Simulation summary

| formula | symmetry | case | theory | remark | result |
|---|---|---|---|---|---|
| N-doped m-HfO$_2$ (P21/c), 3.12% of anion sites substituted, with 1.56% compensating O vacancies | - | clamped to the polar phase's (001) plane at +2% biaxial strain, in its own lowest orientation, Hf32O61N2 cell | r2SCAN | not checked against measurements | short lattice constant of the pseudocubic cell 5.133 Å; pseudocubic lattice parameter b$_{pc}$, with a$_{pc}$ ≤ b$_{pc}$ ≤ c$_{pc}$ 5.134 Å; longest cell edge in the pseudocubic setting 5.347 Å |
| Al$_3$Sc | Pm$\bar{3}$m | L12 structure, in tension along [111], other stresses relaxed | r2SCAN | - | [1$\bar{1}$0] lateral strain at a longitudinal tensile strain of 15% -1.3 %; [1$\bar{1}$0] lateral strain at a longitudinal tensile strain of 17.5% -1.5 %; [1$\bar{1}$0] lateral strain at a longitudinal tensile strain of 20% -1.6 %; [1$\bar{1}$0] lateral strain at a longitudinal tensile strain of 22.5% -1.7 %; [1$\bar{1}$0] lateral strain at a longitudinal tensile strain of 25% -1.8 % |